When monoclinic ordered CsPbI₀.₇₅Cl₂.₂₅ in Pm, no. 6 ((100) biaxial strain, ε = +3%) is calculated with DFT (r2SCAN), the hole effective mass m_h* harmonically averaged over directions is 1.934 m_0, the elastic strain energy is 3.713 meV/atom and the mean in-plane stress σ_∥ (positive = tensile) is 0.574 GPa.
We ran DFT (PBEsol) on MgCd7Te8 in I-42m and found that its hole effective mass m_h* harmonically averaged over directions is 0.176 m_0.
When triclinic C₂₀H₁₆Br₂ in P1̄, no. 2 ((001) biaxial strain, ε = +1.6%) is calculated with r2SCAN+D3(BJ) (remark: doubtful), the hole effective mass m_h* harmonically averaged over directions is 5.532 m_0.
We ran rVV10 on triclinic C₇H₅Br₂NO₂ in P1̄, no. 2 (at 1 GPa) and found that its hole effective mass m_h* harmonically averaged over directions is 2.623 m_0.
When tetragonal CHN is calculated with r2SCAN+D3(BJ) (remark: doubtful), the hole effective mass m_h* harmonically averaged over directions is 2.611 m_0.
We ran vdW-DF2 on Pb3SnMgTe5 in R3m (-1% uniaxial strain along [11-20]) and found that its hole effective mass m_h* harmonically averaged over directions is 0.138 m_0.
When monoclinic Ge1 O8 Ti2 Zr1 in Cm, no. 8 (at 2.5 GPa) is calculated with GLLB-SC (remark: doubtful), the hole effective mass m_h* harmonically averaged over directions is 5.337 m_0.
We ran HSE06+D3(BJ) on triclinic C₁₆H₁₄IN₃S₂ in P1, no. 1 (remark: doubtful) and found that its hole effective mass m_h* harmonically averaged over directions is 8.172 m_0.
We ran r2SCAN+D3(BJ) on C6H3Cl2NO2 in P21/m (at 4 GPa) (remark: doubtful: two programs disagree under rVV10) and found that its hole effective mass m_h* harmonically averaged over directions is 3.373 m_0.
When orthorhombic Al2 B3 In2 N7 in Imm2, no. 44 is calculated with DFT (PBEsol), the hole effective mass m_h* harmonically averaged over directions is 0.689 m_0.
We ran DFT (r2SCAN) on rhombohedral LaScO₃ (lanthanum scandium oxide) in R3̄c, no. 167 and found that its hole effective mass m_h* harmonically averaged over directions is 0.864 m_0.
We ran rVV10 on β-krypton(II) fluoride (at 2 GPa) and found that its hole effective mass m_h* harmonically averaged over directions is 1.790 m_0.
We ran LAK on orthorhombic ordered K₀.₂Na₀.₈I in Immm, no. 71 and found that its hole effective mass m_h* harmonically averaged over directions is 1.116 m_0.
When PbFCl-type lanthanum fluoride sulfide ((001) plane strained biaxially by +1%, remaining dimensions unchanged) is calculated with mBJ, the hole effective mass m_h* harmonically averaged over directions is 1.343 m_0.
When monoclinic C₆H₉N₃S₂ in P2₁, no. 4 ((001) biaxial strain, ε = +1.5%) is calculated with OFR2 (remark: doubtful), the hole effective mass m_h* harmonically averaged over directions is 4.844 m_0.
We ran DFT (PBEsol) on Ca4Sn2S3O5 in Pm (+1% biaxial strain in the (001) plane) (remark: doubtful) and found that its hole effective mass m_h* harmonically averaged over directions is 0.780 m_0.
When TiSiO4 in Cmmm is calculated with mBJ, the hole effective mass m_h* harmonically averaged over directions is 1.947 m_0.
When orthorhombic Ba2 Cd1 Sb2 in Cmc2₁, no. 36 is calculated with GLLB-SC, the hole effective mass m_h* harmonically averaged over directions is 0.273 m_0.
We ran DFT (PBEsol) on C24H56BiI9N4 in P-1 (+3% uniaxial strain along [010]) (remark: doubtful) and found that its hole effective mass m_h* harmonically averaged over directions is 2.951 m_0.
When trigonal F9 Ga1 Sc2 in P3̄m1, no. 164 (uniaxial strain ∥ [0001]: -2.4%) is calculated with BEEF-vdW (remark: doubtful), the hole effective mass m_h* harmonically averaged over directions is 3.329 m_0.
When monoclinic Hf1 S3 Se3 Zr2 in Cm, no. 8 ((001) biaxial strain, ε = +1.6%) is calculated with rev-vdW-DF2, the hole effective mass m_h* harmonically averaged over directions is 0.638 m_0, the elastic strain energy is 5.145 meV/atom and the mean in-plane stress σ_∥ (positive = tensile) is 2.197 GPa.
We ran HLE16 on rhombohedral Ag3 K1 Rb2 Sb2 in R3̄m, no. 166 and found that its hole effective mass m_h* harmonically averaged over directions is 1.132 m_0.
When C10H14O4Pt in P-1 is calculated with hybrid DFT (HSE06) (remark: doubtful), the hole effective mass m_h* harmonically averaged over directions is 1.954 m_0.
We ran r2SCAN+D3(BJ) on triclinic C₁₀H₁₀Br₂N₂ in P1̄, no. 2 (at 1 GPa) (remark: doubtful) and found that its hole effective mass m_h* harmonically averaged over directions is 3.061 m_0.